Within ωB97M-V/SMD//B3LYP-D4, the intermediate in the aqueous oxidation of the Si-H bond of Si(SiH3)F2-H (a cluster model of silicon) by peracetic acid with HF (3 further explicit waters, etchant at 1 mol/L, its parts already together, multistep oxidation; at this point: adduct) is found to have a WBI(Si–H_leaving) of 0.84, an IAO partial charge of the central Si of 1.31 e, an IAO-derived partial atomic charge on the H being displaced of -0.20 e and a WBI of the newly formed Si–O bond of 0.46.
Within ωB97M-V/SMD//B3LYP-D4, the third transition state in the aqueous oxidation of the Si-H bond of Si(SiH3)2(OH)-H (a cluster model of silicon) by H2O2 with HCl (3 further explicit waters, etchant at 1 mol/L, its parts already together, multistep oxidation; at this point: H-O forms, Si-H breaks, O-O breaks and 3 H transfers) is found to have a WBI(Si–H_leaving) of 0.63, an IAO partial charge of the central Si of 0.76 e and an IAO-derived partial atomic charge on the H being displaced of -0.18 e.
Within ωB97M-V/SMD//B3LYP-D4, the intermediate in the aqueous cleavage of the Si-H bond of SiH-H on an edge of a ten-atom cage cut from silicon and capped with H, as on a (100) face (a cluster model of silicon) by water (helped by NH3) (3 further explicit waters, etchant at 1 mol/L, associative path; at this point: adduct) is found to have a WBI(Si–H_leaving) of 0.90, an IAO partial charge of the central Si of 0.61 e, an IAO-derived partial atomic charge on the H being displaced of -0.16 e and a WBI of the newly formed Si–O bond of 0.43.
Within ωB97M-V/SMD//B3LYP-D4, the intermediate in the aqueous oxidation of the Si-H bond of Si-H at a corner of a ten-atom cage cut from silicon and capped with H, as on a (111) face (a cluster model of silicon) by ClO⁻ (3 further explicit waters, etchant at 1 mol/L, multistep oxidation; at this point: adduct) is found to have a WBI(Si–H_leaving) of 0.89, an IAO partial charge of the central Si of 0.36 e, an IAO-derived partial atomic charge on the H being displaced of -0.14 e and a WBI of the newly formed Si–O bond of 0.35.